With r2SCAN meta-GGA, we obtain for RhAg8 (I4/mmm) a volume per atom of 16.8 Å^3/atom.